Ra2U3O11 (Cm)
functional: r2SCAN+U
ρ_calc: 7.89 g/cm³
decomposition energy (negative if stable): 35 meV atom⁻¹

Bi2SF4 (R3m)
functional: r2SCAN+rVV10
total magnetic moment per atom: 0.00 μB per atom

CoAsTe (P213)
functional: r2SCAN meta-GGA
ρ_calc: 8.08 g/cm³
decomposition energy (negative if stable): 33 meV atom⁻¹
cohesive energy per atom: 3.48 eV per atom

Y5Ru2Bi (I4/mcm)
functional: r2SCAN+rVV10
total magnetic moment per atom: 0.00 μB per atom